Simulation summary

When the La-Cd-In-Al compound LaCdIn$_2$Al$_4$ (P4/mmm) (+3% uniaxial strain along [110], other dimensions held) is calculated with r²SCAN, the average nearest-neighbor distance is 2.850 Å, the smallest first-neighbour distance of lanthanum is 3.619 Å and the longest La bond length in the first coordination shell is 4.041 Å.

When the Zr-Pt compound ZrPt$_3$ (I4/mmm) (on the lattice of ZrAl3) is calculated with r²SCAN, the average nearest-neighbor distance is 2.788 Å and the average nearest-neighbor distance at the 12-coordinate Pt site is 2.920 Å.

When the V-Mn compound V$_4$Mn$_5$ (I4/mmm) (+4.5% shear strain between [001] and [100]) is calculated with r²SCAN, the average nearest-neighbor distance is 2.418 Å, the smallest first-neighbour distance of vanadium is 2.411 Å and the longest V bond length in the first coordination shell is 2.541 Å.

When Sn5STe4 (Imm2) (on the lattice of Ge5STe4) is calculated with r²SCAN, the average nearest-neighbor distance is 2.892 Å and the Sn-site bond distance averaged over the first neighbor shell is 2.987 Å.

We ran r²SCAN on LaNiCd (P-62m) (on the lattice of LaNiIn) and found that its average nearest-neighbor distance is 2.881 Å and its average nearest-neighbor distance at the 12-coordinate Cd site is 3.147 Å.

We ran r²SCAN on Sr2PtLi (R3m) (on the lattice of Sr2PtZn) and found that its average nearest-neighbor distance is 2.889 Å and its average nearest-neighbor distance at the 3-coordinate Li site is 2.549 Å.

We ran r²SCAN on tungsten diphosphide (Cmc2$_1$) (+1.2% shear strain between [100] and [001]) and found that its average nearest-neighbor distance is 2.261 Å, its smallest first-neighbour distance of phosphorus is 2.152 Å and its longest P bond length in the first coordination shell is 2.152 Å.

When LaRuGe3 (I4mm) (on the lattice of LaFeGe3) is calculated with r²SCAN, the average nearest-neighbor distance is 2.532 Å and the average nearest-neighbor distance at the 5-coordinate Ru site is 2.391 Å.

When Sn3CGe2 (P-4m2) (+1.5% uniaxial strain along [001], other dimensions held) is calculated with r²SCAN, the average nearest-neighbor distance is 2.473 Å, the smallest first-neighbour distance of tin is 2.341 Å and the longest Sn bond length in the first coordination shell is 2.615 Å.

We ran HSE on Rb$_2$AgAuCl$_5$F (Fmm2) (on the lattice of Cs2AgAuCl5F) and found that its average nearest-neighbor distance is 2.517 Å and its average nearest-neighbor distance at the 12-coordinate Rb site is 3.809 Å.

We ran r²SCAN on the cobalt gold silicide CoAu$_7$Si$_2$ (I4/mmm) (on the lattice of CoPt7Si2) and found that its average nearest-neighbor distance is 2.517 Å and its Au-site bond distance averaged over the first neighbor shell is 2.666 Å.

When Cu2O (Pn-3m) (+4.5% shear strain between [110] and [001]) is calculated with HSE, the average nearest-neighbor distance is 1.853 Å, the smallest first-neighbour distance of oxygen is 1.850 Å and the longest O bond length in the first coordination shell is 1.859 Å.

When Pt3AgCu4In4 (P3m1) (on the lattice of Ni3AgCu4In4) is calculated with GGA-PBEsol, the average nearest-neighbor distance is 2.589 Å and the Pt-site bond distance averaged over the first neighbor shell is 2.842 Å.

We ran HSE on Mg$_3$Sn$_3$Se$_2$Te$_4$ (C2/m) (+3% uniaxial strain along [001], other dimensions held) and found that its average nearest-neighbor distance is 2.895 Å, its smallest first-neighbour distance of tellurium is 2.940 Å and its longest Te bond length in the first coordination shell is 3.379 Å.

We ran r²SCAN+D3(BJ) on the indium gallium sulfide In$_3$GaS$_4$ (P3m1) (on the lattice of In3GaSe4) and found that its average nearest-neighbor distance is 2.523 Å and its average nearest-neighbor distance at the 3-coordinate S site is 2.523 Å.

When Rb$_3$KIn$_4$Bi$_4$H$_4$ (R3m) (on the lattice of Rb3KIn4Sb4H4) is calculated with HSE, the average nearest-neighbor distance is 2.346 Å and the average nearest-neighbor distance at the 3-coordinate Bi site is 2.882 Å.

When the yttrium gallium aluminum nitride Y$_2$GaAlN$_4$ (C2/m) (on the lattice of Y2ScAlN4) is calculated with r²SCAN, the average nearest-neighbor distance is 2.254 Å and the average nearest-neighbor distance at the 6-coordinate Ga site is 2.254 Å.

We ran r²SCAN on HfRhPb (Pnma) (+1.5% uniaxial strain along [100], other dimensions held) and found that its average nearest-neighbor distance is 2.749 Å, its smallest first-neighbour distance of hafnium is 2.722 Å and its longest Hf bond length in the first coordination shell is 3.588 Å.

When Sr$_2$CuCrO$_3$S (Pmmn) (spins up-down-up-down) is calculated with GGA-PBEsol, the average nearest-neighbor distance is 2.170 Å.

When the strontium cadmium oxide SrCd$_4$O$_5$ (C2/m) (on the lattice of SrCa4O5) is calculated with GGA-PBEsol, the average nearest-neighbor distance is 2.347 Å and the average nearest-neighbor distance at the 6-coordinate Cd site is 2.408 Å.

We ran HSE06+D3 on silver(I) cyanide (R3m) (+1% biaxial strain in the (11-20) plane, other dimensions held) and found that its average nearest-neighbor distance is 1.456 Å, its smallest first-neighbour distance of carbon is 1.161 Å and its longest C bond length in the first coordination shell is 1.161 Å.

We ran r²SCAN on Y7Ni2TeSe (Imm2) (+1% uniaxial strain along [001], other dimensions held) and found that its average nearest-neighbor distance is 2.905 Å, its smallest first-neighbour distance of selenium is 3.020 Å and its longest Se bond length in the first coordination shell is 3.237 Å.

When VNi2Se6 (C2/m) (on the lattice of VNi2Te6) is calculated with r²SCAN+rVV10, the average nearest-neighbor distance is 2.456 Å and the average nearest-neighbor distance at the 3-coordinate Se site is 2.492 Å.

We ran rev-vdW-DF2 on α-elemental nitrogen (Pa$\bar{3}$) (+2.25% shear strain between [001] and [110]) and found that its average nearest-neighbor distance is 1.111 Å, its smallest first-neighbour distance of nitrogen is 1.111 Å and its longest N bond length in the first coordination shell is 1.111 Å.

When tungstia (Pm$\bar{3}$m) (+3% shear strain between [110] and [001]) is calculated with HSE, the average nearest-neighbor distance is 1.895 Å, the smallest first-neighbour distance of oxygen is 1.895 Å and the longest O bond length in the first coordination shell is 1.895 Å.

We ran r²SCAN on the titanium oxide Ti$_4$O$_5$ (I4/m) (+3% uniaxial strain along [001], other dimensions held) and found that its average nearest-neighbor distance is 2.038 Å, its smallest first-neighbour distance of oxygen is 2.008 Å and its longest O bond length in the first coordination shell is 2.143 Å.

We ran HSE on the cesium sodium cadmium phosphide CsNaCd$_2$P$_2$ (P4mm) (on the lattice of CsNaMg2P2) and found that its average nearest-neighbor distance is 2.904 Å and its average nearest-neighbor distance at the 4-coordinate Cd site is 2.712 Å.

When the zirconium tantalum molybdenum sulfide ZrTaMo$_2$S$_8$ (Pmm2) (+2% biaxial strain in the (010) plane, other dimensions held) is calculated with r²SCAN+rVV10, the average nearest-neighbor distance is 2.455 Å, the smallest first-neighbour distance of zirconium is 2.527 Å and the longest Zr bond length in the first coordination shell is 2.613 Å.

When K2AgCl (Cmcm) (+6.75% shear strain between [001] and [100]) is calculated with r²SCAN, the average nearest-neighbor distance is 3.023 Å, the smallest first-neighbour distance of chlorine is 3.098 Å and the longest Cl bond length in the first coordination shell is 3.349 Å.

We ran HSE on SrZnSi$_2$O$_6$ (R$\bar{3}$) (on the lattice of SrZnC2O6) and found that its average nearest-neighbor distance is 1.853 Å and its average nearest-neighbor distance at the 3-coordinate Si site is 1.757 Å.

When dinickel boride (I4/mcm) (+2.25% shear strain between [001] and [100]) is calculated with r²SCAN, the average nearest-neighbor distance is 2.096 Å, the smallest first-neighbour distance of boron is 2.096 Å and the longest B bond length in the first coordination shell is 2.130 Å.

When the Hf-Rh-Ir compound Hf$_5$RhIr$_4$ (P4/mmm) (on the lattice of Hf5RhCo4) is calculated with r²SCAN, the average nearest-neighbor distance is 2.724 Å and the average nearest-neighbor distance at the 8-coordinate Ir site is 2.728 Å.